DFT results

GGA-PBEsol gives Ru2Fe4CoNi5 [I4mm] a density of 9.602 g/cm^3, a mean nearest-neighbour (NN) spacing of 2.490 Å, a lattice parameter a of 3.551 Å, a c-axis length of 21.34 Å, an average distance from Ni to its 12 nearest neighbors of 2.512 Å and an average distance from Co to its 12 nearest neighbors of 2.515 Å.
GGA-PBE gives zinc-blende Si0.5Ge0.5 [#216] a ΔE_mix vs. Fd-3m Ge and Fd-3m Si of 24.55 meV/atom.
LDA predicts that the (110) face of zinc-blende GaSb (film 11.0 angstroms in thickness) (remark: doubtful: it includes the strain energy of another functional's geometry) has a γ_surf of 0.64 J/m2.
r²SCAN predicts that a 2D slab of BiSbSe2Te has an ionization potential of 5.74 eV.
GGA-PBE gives the (100) face of InGaAsSb [#25] (film 6.6 angstroms in thickness) a mean nearest-neighbour (NN) spacing of 2.645 Å, a vertical distance between the film's topmost and bottommost nuclei of 5.236 Å and a shortest nearest-neighbor distance of 2.506 Å.
HSE06 gives ordered Li2Se0.5S0.5 [#123] a computed bandgap energy of 3.87 eV.
PET-OMAD-S (machine-learned potential) gives CuPt-ordered In0.5Ga0.5As a mean atomic volume of 25.5 Å3/atom.
LDA predicts that As at the Te position (As_{Te}) (next to 3 Sb) in a sheet of GeSb2SeTe3 (1 in every 12 substituted) (remark: doubtful) has a workfunction of 5.20 eV.
GGA-PBE gives a neutral missing Ga atom (v_{Ga}) (site 1 of 4) in Ga2AlN3 (gallium aluminum nitride) [#8] (24-atom host supercell, chemical potentials taken from the elemental phases) (remark: doubtful: it includes the strain energy of another functional's geometry) a defect formation enthalpy ΔHf of 7.21 eV.
LDA predicts that Bi2O2Se [I4/mmm] has a computed bandgap energy of 0.48 eV.
PET-MAD-S 1.6 (machine-learned potential) predicts that Nb2AsN [#7] has a speed of sound (shear waves, polycrystal) of 3.357 km/s and a Debye temperature ΘD from the average sound velocity of 446.6 K.
GGA-PBEsol predicts that a neutral missing Cd atom (v_{Cd}) in ordered Cd0.5Zn0.5Se [#115] (32-atom host supercell, chemical potentials taken from the elemental phases) has a defect formation enthalpy ΔHf of 3.10 eV.
PBE+D3(BJ) gives the (110) face of antifluorite Li2O (film 8.2 angstroms in thickness) a γ_surf of 1.63 J/m2.
LDA predicts that BaSrCuO3 (barium strontium copper oxide) [#44] (remark: doubtful: it includes the strain energy of another functional's geometry) has a heat of formation of -2.44 eV/atom.
MACE-MPA-0 (machine-learned potential) gives LaMnSi (lanthanum manganese silicide) [#129] a heat of formation of -0.54 eV/atom.
PBEsol0 gives CdAlGaTe4 [I-4] a computed bandgap energy of 2.54 eV.
PBE+D3(BJ) predicts that a sheet of skippenite (Bi2Se2Te) [R-3m] (2 layers) has an E_vac − E_CBM of 4.79 eV.
GGA-PBE predicts that vanadium at the Mo position in ordered W0.5Mo0.5S2 [#160] (1 in every 4 substituted) (remark: doubtful: it includes the strain energy of another functional's geometry) has a substitution energy E_sub of 0.09 eV.
GGA-PBE predicts that a neutral missing F atom (Va_{F}) in rutile-type VF2 (24-atom cell, F-rich growth conditions) has a defect formation enthalpy ΔHf of 5.64 eV.
PBE+D3(BJ) predicts that a 2D slab of ordered SnSe0.75S1.25 [#8] (layer number N = 1) has a heat of formation of -0.38 eV/atom.
r²SCAN predicts that Zr at the Ta position (Zr_{Ta}) in ordered Ta0.5Nb0.5P [#44] (1 in every 9 substituted) has a lattice parameter a of 3.330 Å, a b of 3.346 Å, a c-axis length of 11.48 Å, a doped-site bond distance d_avg, averaged over the 6 nearest neighbours of 2.590 Å and a relative change in volume per atom of 0.853 %.
PET-MAD-S 1.6 (machine-learned potential) predicts that zinc-blende AlP has a mean atomic volume of 20.5 Å3/atom.
PW91 gives ScInN2 [R-3m] a computed widest band gap in the vicinity of the Fermi level of 1.888 eV and a computed HOMO-LUMO gap of 1.888 eV.
GGA-PBE predicts that the (010) face of In3Al2P4Sb [#8] (film 8.2 angstroms in thickness) has an E_vac − E_CBM of 4.06 eV.
HSE06@PBE predicts that a sheet of BiSbI6 [R3] (2 layers) has an E_vac − E_CBM of 3.70 eV.
optB88-vdW predicts that In at the Hf position (In_{Hf}) in HfZrS2Se2 [#156] (25% In doping, +2.4% biaxial strain in the (0001) plane) (remark: doubtful) has a total magnetic moment per cell of 0.199 Bohr magnetons and a highest spin magnetic moment among all atomic sites of 0.030 Bohr magnetons.
GGA-PBEsol predicts that In substituting for Si (next to 4 Si) in SnSi7 [P-43m] (1 in 28) (remark: doubtful) has a substitution energy E_sub of 0.83 eV.
As measured, bulk PbO (orthorhombic, Pbcm) has a band gap of 2.7 eV (indirect). HSE03 predicts that a 2D slab of massicot (PbO) (layer number N = 1) has a computed bandgap energy of 3.51 eV.
GGA-PBE predicts that a neutral missing Ni atom (v_{Ni}) (site 2 of 3) in PtNi3Si4 (platinum nickel silicide) [#6] (32-atom supercell) has a mean outward relaxation of the nearest neighbours around the defect of -0.063 Å and a largest displacement of a host atom of 0.206 Å.
PET-OMat-S (machine-learned potential) predicts that the (11-20) face of Ga2NP [#160] (film 7.1 angstroms in thickness) has a γ_surf of 0.47 J/m2.
HSE06 predicts that the (100) face of In3PAsSb [#44] (film 8.6 angstroms in thickness) has an ionization potential of 5.05 eV.
r²SCAN gives TlSrI3 (thallium strontium iodide) [#63] a hole effective mass mh* harmonically averaged over directions of 3.405 m₀.